[PET-MAD-S 1.6 (machine-learned potential)] Na2NiZnO4 in P2/m, [100] axis strained uniaxially by +2.4%: volume = 10.1 Å³ per atom
[PET-MAD-S 1.6 (machine-learned potential)] RbCdYBr6 in P312: volume = 38.2 Å³ per atom
[HSE06 hybrid DFT] La2Zn3InAl4 in Amm2: computed band gap = 0.00 eV
[r2SCAN meta-GGA] Y3RuAl3Sn2 in P-62m (remark: doubtful): resistivity from phonons at 300 K (in the basal plane) = 103.2 μΩ cm, resistivity from phonons at 300 K (along c) = 100.3 μΩ cm, electron-phonon coupling constant λ = 0.224, electrons' mean free path at 300 K = 7.106 nm
[r2SCAN meta-GGA] Si5C3 in Amm2, at 12 GPa: computed band gap = 0.00 eV
[DFT (PBEsol)] Ga4BAs4Sb in R3m: volume = 21.9 Å³ per atom
[r2SCAN+SOC] NiTeSe in Pmn2_1, at the lattice parameters of PdTeSe: computed band gap = 0.00 eV
[DFT (PBEsol)] ordered MgZn0.5Cd0.5TiO4 in Imm2: mean electron effective mass = 0.75 electron masses